DFT results

the reaction MoH2* + H* → MoH* + H2* on Mo(111) by optB88-vdW//rev-vdW-DF2 (remark: the same calculation in rev-vdW-DF2 missed its lab check) -> activation barrier from the separately adsorbed reactants 1.03 eV
the reaction Ir(MeCp)* + O* → Ir* + cyclo[C(CH3)(O)CHCHCHCH]* on Ir(211) by rev-vdW-DF2 (remark: this method missed its lab check; the saddle is only one stage's, and another may be higher; the barrier may be too low, as DFT didn't follow the whole path; DFT didn't follow the whole path) -> activation barrier from the separately adsorbed reactants 3.28 eV